Calculated properties

Ga2 Ge1 O6 Zn1 (space group P-3m1, trigonal) by rVV10 => Voigt–Reuss–Hill shear modulus 42.81 GPa, VRH Young's modulus 110.1 GPa, stiffness matrix element C11 234.4 GPa, stiffness matrix element C12 106.3 GPa, stiffness matrix element C13 40.81 GPa, stiffness matrix element C33 76.97 GPa
Fe4 Pd5 (space group I4/mmm, tetragonal) by MACE-MPA-0 (machine-learned potential) (remark: doubtful: the cell is unstable against strain in DFT) => Voigt–Reuss–Hill shear modulus 65.35 GPa, VRH Young's modulus 172.9 GPa, stiffness matrix element C11 270.4 GPa, stiffness matrix element C12 87.18 GPa, stiffness matrix element C13 136.7 GPa, stiffness matrix element C33 201.8 GPa
Ba2In2O5 (space group P4/mmm) by MACE-MPA-0 (machine-learned potential) => Voigt–Reuss–Hill shear modulus 32.76 GPa, VRH Young's modulus 88.06 GPa, stiffness matrix element C11 141.1 GPa, stiffness matrix element C12 123.8 GPa, stiffness matrix element C13 52.59 GPa, stiffness matrix element C33 128.7 GPa
CsNa2SbSeS3 (space group Cm) by PET-OMat-S (machine-learned potential) => Voigt–Reuss–Hill shear modulus 8.65 GPa, VRH Young's modulus 22.18 GPa, maximum zone-centre vibrational frequency of the computational cell 357.0 cm^-1, excess enthalpy over a mechanical mixture of I-42m CsNa2SbSe4 and I-42m CsNa2SbS4 1.178 meV/atom, polycrystalline Poisson's ratio ν (Hill average) 0.282, polycrystalline longitudinal elastic wave velocity vl 3.041 km/s
Ta2SiB (space group P63/mmc) by PET-OMat-S (machine-learned potential) => Voigt–Reuss–Hill shear modulus 102.5 GPa, VRH Young's modulus 263.1 GPa, stiffness matrix element C11 288.1 GPa, stiffness matrix element C12 118.8 GPa, stiffness matrix element C13 179.4 GPa, stiffness matrix element C33 307.7 GPa
Ir1 Mg1 Ru1 Sn1 (space group F-43m, cubic) by PET-OMat-S (machine-learned potential) => Voigt–Reuss–Hill shear modulus 88.89 GPa, VRH Young's modulus 227.2 GPa, stiffness matrix element C11 269.7 GPa, stiffness matrix element C12 121.4 GPa, stiffness matrix element C44 100.3 GPa, polycrystalline Poisson's ratio ν (Hill average) 0.278
Ag1 Cd1 Ti4 (space group P4/mmm, tetragonal) by MACE-MPA-0 (machine-learned potential) => Voigt–Reuss–Hill shear modulus 38.77 GPa, VRH Young's modulus 103.8 GPa, stiffness matrix element C11 193.7 GPa, stiffness matrix element C12 46.49 GPa, stiffness matrix element C13 87.16 GPa, stiffness matrix element C33 138.0 GPa
Cl4 In3 O4 V1 (space group Fmm2, orthorhombic) by MACE-MPA-0+D3(BJ) (machine-learned potential) => Voigt–Reuss–Hill shear modulus 18.52 GPa, VRH Young's modulus 44.39 GPa, polycrystalline Poisson's ratio ν (Hill average) 0.198
Zr2SnSe3Te3 (space group P3m1) by rVV10 => Voigt–Reuss–Hill shear modulus 13.39 GPa, VRH Young's modulus 34.97 GPa, stiffness matrix element C11 76.12 GPa, stiffness matrix element C12 23.81 GPa, stiffness matrix element C13 12.19 GPa, stiffness matrix element C33 39.51 GPa
InAlBP3 (space group P3m1) by DFT-PBEsol => Voigt–Reuss–Hill shear modulus 43.91 GPa, VRH Young's modulus 112.8 GPa, stiffness matrix element C11 133.6 GPa, stiffness matrix element C12 51.96 GPa, stiffness matrix element C13 52.48 GPa, stiffness matrix element C33 223.9 GPa
Ca1 Sb2 Sr2 (space group P-3m1, trigonal) by PET-OMAD-S (machine-learned potential) => Voigt–Reuss–Hill shear modulus 15.85 GPa, VRH Young's modulus 40.96 GPa, stiffness matrix element C11 57.26 GPa, stiffness matrix element C12 29.87 GPa, stiffness matrix element C13 19.91 GPa, stiffness matrix element C33 46.54 GPa
Cd1 P2 (space group Pna21, orthorhombic) by DFT-PBEsol => Voigt–Reuss–Hill shear modulus 29.59 GPa, VRH Young's modulus 76.85 GPa, polycrystalline Poisson's ratio ν (Hill average) 0.298, polycrystalline longitudinal elastic wave velocity vl 4.940 km/s, polycrystalline transverse sound velocity 2.648 km/s
ordered AlP0.25As0.75 (space group P-4m2, tetragonal) by GFN1-xTB (tight binding) => Voigt–Reuss–Hill shear modulus 30.17 GPa, VRH Young's modulus 78.96 GPa, stiffness matrix element C11 116.8 GPa, stiffness matrix element C12 33.57 GPa, stiffness matrix element C13 55.98 GPa, stiffness matrix element C33 94.79 GPa
B4 Rh2 Ta1 (space group Immm, orthorhombic) by PET-OMat-S (machine-learned potential) => Voigt–Reuss–Hill shear modulus 137.2 GPa, VRH Young's modulus 355.6 GPa, polycrystalline Poisson's ratio ν (Hill average) 0.296, polycrystalline longitudinal elastic wave velocity vl 6.672 km/s, polycrystalline transverse sound velocity 3.593 km/s, Debye temperature derived from elastic moduli 561.9 K
C2 Hf4 Se1 Sn1 (space group P-6m2, hexagonal) by MACE-MPA-0 (machine-learned potential) => Voigt–Reuss–Hill shear modulus 99.47 GPa, VRH Young's modulus 248.5 GPa, stiffness matrix element C11 294.1 GPa, stiffness matrix element C12 104.5 GPa, stiffness matrix element C13 102.6 GPa, stiffness matrix element C33 279.2 GPa
Cd2 O3 Zn1 (space group Cc, monoclinic) by SevenNet-0 (machine-learned potential) => Voigt–Reuss–Hill shear modulus 24.59 GPa, VRH Young's modulus 68.41 GPa, polycrystalline Poisson's ratio ν (Hill average) 0.391, polycrystalline longitudinal elastic wave velocity vl 4.745 km/s, polycrystalline transverse sound velocity 2.008 km/s, Debye temperature derived from elastic moduli 272.0 K
Al2 Ga1 N4 Sc1 (space group Pm, monoclinic) by PET-OMat-S (machine-learned potential) => Voigt–Reuss–Hill shear modulus 85.49 GPa, VRH Young's modulus 219.1 GPa, polycrystalline Poisson's ratio ν (Hill average) 0.281, polycrystalline longitudinal elastic wave velocity vl 8.443 km/s, polycrystalline transverse sound velocity 4.658 km/s, Debye temperature derived from elastic moduli 678.1 K
Al2 La2 O2 S1 Se3 (space group Pmc21, orthorhombic) by SevenNet-0 (machine-learned potential) => Voigt–Reuss–Hill shear modulus 25.32 GPa, VRH Young's modulus 67.01 GPa, polycrystalline Poisson's ratio ν (Hill average) 0.323, polycrystalline longitudinal elastic wave velocity vl 4.289 km/s, polycrystalline transverse sound velocity 2.192 km/s, Debye temperature derived from elastic moduli 269.6 K
Br1 Ga1 Hg1 (space group P3m1, trigonal) by r2SCAN+rVV10 => Voigt–Reuss–Hill shear modulus 6.78 GPa, VRH Young's modulus 18.31 GPa, stiffness matrix element C11 33.64 GPa, stiffness matrix element C12 16.92 GPa, stiffness matrix element C13 17.22 GPa, stiffness matrix element C33 20.61 GPa
C3 Ge2 Sn5 (space group I-4m2, tetragonal) by PET-OMat-S (machine-learned potential) => Voigt–Reuss–Hill shear modulus 35.30 GPa, VRH Young's modulus 91.64 GPa, stiffness matrix element C11 119.8 GPa, stiffness matrix element C12 46.30 GPa, stiffness matrix element C13 62.32 GPa, stiffness matrix element C33 99.37 GPa
Bi1 O4 Sb1 (space group P1, triclinic) by DFT-PBEsol => Voigt–Reuss–Hill shear modulus 51.27 GPa, VRH Young's modulus 127.4 GPa, maximum zone-centre vibrational frequency of the computational cell 699.2 cm^-1, excess enthalpy over a mechanical mixture of C2/c BiO2 and C2/c SbO2 -2.809 meV/atom, polycrystalline Poisson's ratio ν (Hill average) 0.242, polycrystalline longitudinal elastic wave velocity vl 4.309 km/s
Cu2 Fe1 Pt1 (space group P4mm, tetragonal) by PET-OMat-S (machine-learned potential) => Voigt–Reuss–Hill shear modulus 72.27 GPa, VRH Young's modulus 188.6 GPa, stiffness matrix element C11 272.7 GPa, stiffness matrix element C12 91.80 GPa, stiffness matrix element C13 132.4 GPa, stiffness matrix element C33 195.0 GPa
Cu4 Nb1 Ru1 (space group F-43m, cubic) by MACE-MPA-0 (machine-learned potential) => Voigt–Reuss–Hill shear modulus 65.77 GPa, VRH Young's modulus 177.2 GPa, stiffness matrix element C11 311.9 GPa, stiffness matrix element C12 133.2 GPa, stiffness matrix element C44 53.48 GPa, polycrystalline Poisson's ratio ν (Hill average) 0.347
ordered Ga0.2Al0.8P (space group R3m, rhombohedral) by PET-OMAD-S+D3(BJ) (machine-learned potential) => Voigt–Reuss–Hill shear modulus 43.11 GPa, VRH Young's modulus 111.0 GPa, stiffness matrix element C11 154.0 GPa, stiffness matrix element C12 58.47 GPa, stiffness matrix element C13 48.92 GPa, stiffness matrix element C33 162.8 GPa